Calculated properties

interstitial H near the interface of HfO2/SiO2 on Si0.5Ge0.5(001) strained to Si, 6.7 Å into the Si0.5Ge0.5 from interface 1, the upper (001) face of Si0.5Ge0.5 against SiO2, bonded to 1 Ge + 1 Si at charge +1, bonded to 1 Si at charge -1 by r²SCAN (remark: one site in one model; includes a wider rearrangement of the stack; its depth differs with its charge; the same calculation in HSE06 missed its lab check) => (+1/-1) charge transition level above the VBM of Si0.5Ge0.5 0.08 eV
interstitial H near the strained-Si0.5Ge0.5/Si(001) interface (pseudomorphic), 6.8 Å into Si from interface 1, 2 Si bonds at q = +1, 1 Si bonds at q = -1 by HSE (remark: one site in one model; a metastable level; this method missed its lab check) => (+1/0) charge transition level above the VBM of Si0.5Ge0.5 0.41 eV, thermodynamic transition level (+1/0), energy below the conduction band edge of Si0.5Ge0.5 0.33 eV, thermodynamic charge-state transition energy (+1/0) from the top of the silicon valence band 0.92 eV, E_CBM(Si) − ε(+1/0) 0.21 eV, (0/-1) charge transition level above the VBM of Si0.5Ge0.5 0.12 eV, thermodynamic transition level (0/-1), energy below the conduction band edge of Si0.5Ge0.5 0.62 eV
a regular Si-Si bond near the interface of SiO2 on Si0.5Ge0.5(001) strained to Si, 1.4 Å into the Si0.5Ge0.5 from interface 1, at a site bonded to 1 Ge + 1 O + 2 Si by HISS (remark: one site in one model; one charge is only metastable; the same calculation in HSE06 missed its lab check) => (+2/0) charge transition level above the VBM of Si0.5Ge0.5 -0.99 eV, (0/-1) charge transition level above the VBM of Si0.5Ge0.5 1.13 eV